Computed values

- MgSr2H6 in P-3m1, no. 164, +2% uniaxial strain along [11-20]: HSE06 mean lateral strain ε_lat -0.334 %
- ZnNi8 in I4/mmm, no. 139, -1% uniaxial strain along [110]: PBEsol mean lateral strain ε_lat 0.387 %
- μ-Co7Nb6 in R-3m, no. 166, -1% uniaxial strain along [0001]: PBEsol mean lateral strain ε_lat 0.292 %
- InAu2Zr3 in P4/mmm, no. 123, +1% uniaxial strain along [001]: r2SCAN mean lateral strain ε_lat -0.462 %
- Cu2LuO4 in I41/a, no. 88, +2% uniaxial strain along [001]: r2SCAN mean lateral strain ε_lat -0.611 %
- PbGeSeO6 in P312, no. 149, -0.75% uniaxial strain along [0001]: HSE06 mean lateral strain ε_lat 0.122 %
- In5Ga3Se8 in P3m1, +1% uniaxial strain along [11-20]: r2SCAN+D3(BJ) mean lateral strain ε_lat -0.264 %
- TiZr2S4Se2 in P3m1, no. 156, +3% uniaxial strain along [11-20]: HSE06+D3 mean lateral strain ε_lat -0.527 %
- Cu2SrO2 in I41/amd, no. 141, +2.25% uniaxial strain along [110]: HSE06 mean lateral strain ε_lat -0.761 %
- PbSb2O6 in P-31m, -0.75% uniaxial strain along [1-100]: PBEsol mean lateral strain ε_lat 0.288 %
- Sc2InGaO6 in R3, +0.75% uniaxial strain along [11-20]: r2SCAN mean lateral strain ε_lat -0.257 %
- Bi5InBa2 in I4mm, no. 107, -3.6% uniaxial strain along [110]: PBEsol mean lateral strain ε_lat 1.619 %